p(2×1)-O/Mo(110) (0.5 ML, threefold hollow), surface Mo atom (bonded to 2 O and 10 Mo, and to N of the adsorbate; 0.9 Å below the adsorbate-free surface's top heavy atom) beside intact adsorbed NMe3, adsorption density 0.89 nm⁻²
functional: r2SCAN on r2SCAN+rVV10 geometries
initial-state Bader charge of Mo (no core hole): 0.75 e
net Bader charge of the core-ionized molybdenum atom, core-hole charge included: 0.29 e